First-principles data

* (11-20) rhombohedral Rh1 S2 Te1 surface (space group R-3m, #166), t_film = 5.3 Å: GAM workfunction 4.92 eV
* orthorhombic Sc2ZrO (scandium zirconium oxide) (space group Cmmm, #65), (100) face, t_film = 4.8 Å: DFT-PBEsol workfunction 3.44 eV